First-principles data

GaAs(100)-(2×2), ending in As dimers with one H each, surface As atom (bonded to H, As and 2 Ga; 0.4 Å below the surface's top heavy atom; one of 4 alike) by PBEsol ΔSCF on r2SCAN+rVV10 geometries (remark: its lab check passed, but had no case like this) → E_B(As 3d5/2) − E_B(substrate As 3d5/2) 0.69 eV